Formula & Symmetry & System & Functional & Remark & Formation energy [eV] \\
\hline
Ru2InSn & P4/mmm, tetragonal & neutral vacant Sn site, 32-atom supercell, elemental reference states & hybrid DFT (HSE06) & doubtful: it includes the strain energy of another functional's geometry & 4.03 \\
CaLa2Cu4Si4 & Immm, orthorhombic & neutral antisite La on the Cu sublattice (4-fold site), 33-atom supercell, elemental reference states & r2SCAN+SOC & doubtful: it includes the strain energy of another functional's geometry & 2.56 \\